First-principles data

When Al<sub>5</sub>C<sub>3</sub>N(0001) with a cubic GaN(111)A overlayer is calculated with r2SCAN+rVV10, the separation work is 2.70 J/m², the shortest film–substrate distance is 2.02 Å and the interface dipole is -0.0139 eV. When the 2D heterostructure LaOCl/arsenene is calculated with HSE06 with r2SCAN's spin-orbit shift, the calculated E<sub>g</sub>(bottom layer) is 2.12 eV and the calculated E<sub>g</sub>(top layer) is 5.90 eV. When Sr<sub>3</sub>PdBi<sub>2</sub> (Pnma) is calculated with r²SCAN, the shear modulus μ is 21 GPa and the modulus of elasticity in tension is 52 GPa. We ran r2SCAN+rVV10 with HSE06 band edges on Cmc21 Ca3Ti2O7(110) on P4/ncc Sr3SiO5(110) and found that its hole barrier from the film into the substrate is -0.760 eV and its electron barrier from the substrate into the film is -2.34 eV. When the 2D heterostructure W<sub>0.75</sub>Mo<sub>0.25</sub>S<sub>2</sub>/ZrS<sub>2</sub> is calculated with HSE06 with r2SCAN's spin-orbit shift, the calculated E<sub>g</sub>(bottom layer) is 1.98 eV and the calculated E<sub>g</sub>(top layer) is 2.05 eV. We ran HSE06 + spin-orbit coupling on the Ge–GaSb<sub>0.375</sub>P<sub>0.625</sub> heterointerface (substrate: GaAs(110)) and found that its hole barrier from the first layer into the second layer is 0.316 eV and its calculated E<sub>g</sub>(first layer) is 0.711 eV. When VTc(100) with a Ti<sub>3</sub>InN(100) overlayer is calculated with r2SCAN+rVV10, the separation work is 6.36 J/m², the shortest film–substrate distance is 2.06 Å and the contact potential difference Φ(film) − Φ(substrate) is -0.233 eV. When BaMgF<sub>4</sub>(010)/WS<sub>2</sub>(0001) is calculated with r2SCAN+rVV10 with HSE06 band edges, the hole barrier from the film into the substrate is -4.78 eV and the electron barrier from the substrate into the film is 3.18 eV.